the reactant complex of the gas-phase ligand exchange Ir(Me-amd)(CO)2 + AlCl3 → IrCl(CO)2 + Al(Me-amd)Cl2, singlet; Me-amd: N,N'-dimethylacetamidinate | PBE0-D3(BJ)//ωB97X-D3(BJ) (remark: not checked against measurements) | ΔH_298 with respect to the isolated reactants: -156.0 kJ/mol
amorphous InGaZnO4 with 6.9 OH groups/nm², surface Ga atom (bonded to 3 O, and to O of the adsorbate; 1.5 Å below the adsorbate-free surface's top heavy atom) beside the adsorbed product of the step O-SnBr3* + H2O → O-SnBr2(OH)* + HBr (earlier: SnBr4 binds at O-H and loses Br as HBr), at a coverage of 0.86/nm² | HSE06 ΔSCF on r2SCAN+rVV10 geometries (remark: its lab check passed, but had no case like this; one small patch, and a learned potential made the glass; the surface is metastable, as it has a lower form; the product may have lower forms) | Ga 2p3/2 BE shift from the substrate signal: 0.82 eV